GaGeSiO6 (space group P2, no. 3) (+0.75% biaxial strain in the (010) plane) was studied in DFT (LDA), where its DOS near E_F (about ±0.2 eV) equals 0.876 states/eV per atom, its strain energy per atom equals 0.187 meV per atom and its direction-averaged in-plane stress σ_ip (positive for tension) equals 0.380 GPa.